Simulation summary

optB88-vdW//rev-vdW-DF2 predicts that the reaction Al(Me-amd)(C2H5)* → Al(Me-amd)* + C2H5* on Al/Ni-terminated NiAl(110) (Me-amd: N,N'-dimethylacetamidinate) (remark: the same calculation in rev-vdW-DF2 missed its lab check) has an energy barrier for the surface reaction from the adsorbed initial state of 0.86 eV.

r2SCAN+rVV10//rev-vdW-DF2 predicts that H atom transfer from adsorbed CH3CNCH3 to the Al-terminated θ-CuAl2(001) surface, leaving CH3CNCH2* (remark: the same calculation in rev-vdW-DF2 missed its lab check) has an energy barrier for the surface reaction from the adsorbed initial state of 0.92 eV.

RPBE//rev-vdW-DF2 predicts that the reaction CF3CO* → CF2CO* + F* on Ru(0001) has an energy barrier for the surface reaction from the adsorbed initial state of 0.87 eV.

optB88-vdW//rev-vdW-DF2 gives the decomposition CH3OH* → CH2OH* + H* over Si-terminated PtSi(011), indexed with b < a < c (remark: the same calculation in rev-vdW-DF2 missed its lab check) an energy barrier for the surface reaction from the adsorbed initial state of 1.47 eV and an ETS − E(gas-phase reactant) of 0.66 eV.

r2SCAN+rVV10//rev-vdW-DF2 predicts that the ligand detachment step Al(CH3CH(CH2)CH3)2Br(ad) → Al(CH3CH(CH2)CH3)Br(ad) + CH3CH(CH2)CH3(ad) on the Al-terminated gamma-TiAl(110) slab (remark: the same calculation in rev-vdW-DF2 missed its lab check; the slab's lower magnetic state isn't used) has an energy barrier for the surface reaction from the adsorbed initial state of 0.11 eV and an ETS − E(gas-phase reactant) of -1.57 eV.

r2SCAN+rVV10//rev-vdW-DF2 gives BH3* dissociation to BH2* + H* on O/Mo(110) with 10.7 O atoms/nm² (slab cell with a surface area of 1.12 nm²) (remark: the same calculation in rev-vdW-DF2 missed its lab check on clean surfaces' barriers; the layer has a lower arrangement that the search missed; the barrier may be far too high, as the path may not begin at the reactant's lowest pose; the layer rearranges into a higher form than its reference, and a lower one may exist; the barrier may be too low, as DFT didn't follow the whole path) an energy barrier for the surface reaction from the adsorbed initial state of 0.80 eV and a ΔEa,app (covered − clean), with gas-phase reference states of 1.36 eV.

r2SCAN+rVV10//rev-vdW-DF2 predicts that Si2Cl6* → SiCl2SiCl3* + Cl* on the Si-terminated C54-TiSi2(111) surface (remark: the same calculation in rev-vdW-DF2 missed its lab check) has an energy barrier for the surface reaction from the adsorbed initial state of 0.56 eV and an ETS − E(gas-phase reactant) of 0.06 eV.

rev-vdW-DF2 gives the reaction MeCpH* → (MeCp)* + H* on Rh(211) (MeCpH: 1-methylcyclopentadiene) (remark: this method missed its lab check) an energy barrier for the surface reaction from the adsorbed initial state of 0.62 eV and an ETS − E(gas-phase reactant) of -2.27 eV.

r2SCAN+rVV10//rev-vdW-DF2 predicts that the reaction Mo(CH3C(CH2)(CH3)N)* → Mo* + CH3C(CH2)(CH3)N* on Mo/N-terminated β-Mo2N(001) (remark: the same calculation in rev-vdW-DF2 missed its lab check; the barrier may be too low, as DFT didn't follow the whole path) has an energy barrier for the surface reaction from the adsorbed initial state of 1.08 eV.

rev-vdW-DF2 gives the dissociation of adsorbed C2H5 into adsorbed C2H4 and H on the Al/Sc-terminated Al3Sc(111) surface (remark: this method missed its lab check) an energy barrier for the surface reaction from the adsorbed initial state of 0.81 eV.

optB88-vdW//rev-vdW-DF2 predicts that the reaction SiH3OH* → SiH3* + OH* on Si-terminated Mo5Si3(110) (remark: the same calculation in rev-vdW-DF2 missed its lab check) has an energy barrier for the surface reaction from the adsorbed initial state of 1.23 eV and an ETS − E(gas-phase reactant) of -0.01 eV.

optB88-vdW//rev-vdW-DF2 predicts that Ir(CH2CHCH2)(CH2CCH2)* dissociation into Ir(CH2CHCH2)* and CH2CCH2* on Ir(111) (remark: the same calculation in rev-vdW-DF2 missed its lab check) has an energy barrier for the surface reaction from the adsorbed initial state of 0.35 eV.

RPBE//rev-vdW-DF2 predicts that the reaction WOCl2* → WOCl* + Cl* on Si-terminated tetragonal WSi2(112) has an energy barrier for the surface reaction from the adsorbed initial state of 0.02 eV.

r2SCAN+rVV10//rev-vdW-DF2 predicts that the dissociation of CH2CHC* into CHCHC* and H* on Si-terminated hexagonal MoSi2(10-11) (remark: the same calculation in rev-vdW-DF2 missed its lab check) has an energy barrier for the surface reaction from the adsorbed initial state of 0.65 eV.

optB88-vdW//rev-vdW-DF2 gives bond cleavage in Ta(NH)F5* yielding Ta(NH)F4* + F* on ε-TaN(10-11) terminated by N atoms (remark: the same calculation in rev-vdW-DF2 missed its lab check; the barrier may be far too high, as the path may not begin at the reactant's lowest pose) an energy barrier for the surface reaction from the adsorbed initial state of 0.54 eV.

optB88-vdW//rev-vdW-DF2 predicts that the CO2* → CO* + O* step on the Ni-terminated δ-Ni2Si(100) slab (axes b < a < c) (remark: the same calculation in rev-vdW-DF2 missed its lab check) has an energy barrier for the surface reaction from the adsorbed initial state of 0.45 eV and an ETS − E(gas-phase reactant) of 0.07 eV.

r2SCAN+rVV10//rev-vdW-DF2 gives CCHCO* dissociation into CHC* and CO* on Co(0001) (remark: the same calculation in rev-vdW-DF2 missed its lab check) an energy barrier for the surface reaction from the adsorbed initial state of 0.47 eV.

optB88-vdW//rev-vdW-DF2 predicts that decomposition of adsorbed CCCC to adsorbed CCC and adsorbed atomic carbon on Al/Co-terminated CoAl(110) (remark: the same calculation in rev-vdW-DF2 missed its lab check) has an energy barrier for the surface reaction from the adsorbed initial state of 1.58 eV.

RPBE//rev-vdW-DF2 predicts that the reaction PH* → H* + P* on Al/Rh-terminated RhAl(110) has an energy barrier for the surface reaction from the adsorbed initial state of 0.30 eV.

r2SCAN+rVV10//rev-vdW-DF2 predicts that the reaction SiF3* → SiF2* + F* on Ru/Si-terminated CsCl-type RuSi(110) (remark: the same calculation in rev-vdW-DF2 missed its lab check) has an energy barrier for the surface reaction from the adsorbed initial state of 1.06 eV.

r2SCAN+rVV10//rev-vdW-DF2 gives CH3NH* dissociation into CH3* and NH* on Ni(111) (remark: the same calculation in rev-vdW-DF2 missed its lab check) an energy barrier for the surface reaction from the adsorbed initial state of 1.26 eV.

r2SCAN+rVV10//rev-vdW-DF2 gives cleavage of hydrogen from surface-bound SiHI, with SiI and H both staying adsorbed, on Mo3Si(110) terminated by silicon (remark: the same calculation in rev-vdW-DF2 missed its lab check) an energy barrier for the surface reaction from the adsorbed initial state of 0.15 eV.

optB88-vdW//rev-vdW-DF2 gives the elementary step cyclo[CH2CH2CH2CH2CH]_ads → cyclo[CH2CH2CH2CHCH]_ads + H_ads at the Si-terminated CoSi2(111) surface (remark: the same calculation in rev-vdW-DF2 missed its lab check) an energy barrier for the surface reaction from the adsorbed initial state of 1.15 eV.

r2SCAN+rVV10//rev-vdW-DF2 gives the elementary step CH3CH* + * → CH3* + CH* on Si-terminated NiSi2(111) (remark: the same calculation in rev-vdW-DF2 missed its lab check) an energy barrier for the surface reaction from the adsorbed initial state of 2.21 eV.

optB88-vdW//rev-vdW-DF2 predicts that the elementary step BH3* + * → BH2* + H* on W(110) (remark: the same calculation in rev-vdW-DF2 missed its lab check) has an energy barrier for the surface reaction from the adsorbed initial state of 0.41 eV and an ETS − E(gas-phase reactant) of -2.54 eV.

optB88-vdW//rev-vdW-DF2 predicts that the Ti(HI)(NH)I* fragmentation step giving Ti(NH)I* + HI* on a TiN(100) slab with an N/Ti mixed termination (remark: the same calculation in rev-vdW-DF2 missed its lab check; the top lies below the separated reactants or products) has an energy barrier for the surface reaction from the adsorbed initial state of 0.27 eV.